First-principles data

- CrPd6Ru2 (#71): MS-B86bl (remark: doubtful: it includes the strain energy of another functional's geometry) excess enthalpy over a mechanical mixture of I4/mmm CrRu8 and I4/mmm CrPd8 89.19 meV atom⁻¹
- Au3Mn (#194), (0001) face, 7.0 Å film: HSE (remark: not the ground state; doubtful) density of states within about 0.2 eV of the Fermi energy 0.192 states/eV per atom, degree of spin polarisation around EF -37.17 %
- CoPdPtV (#119), Ir dopant on a Co site (Ir_{Co}), 1 in 8: r²SCAN (remark: doubtful) substitution energy -0.3 eV
- CuPt2Ti (#139): GGA-PBEsol ΔHf -0.8 eV/atom